{"compound": "orthorhombic HfAl", "space_group": "Cmcm, No. 63", "system": "C at a vacancy of Al near Al on Hf's site", "method": "r²SCAN", "remark": "another form has nearly the same energy", "off-site displacement of C relative to the nearest Al site of the defect-free lattice [Å]": 2.02}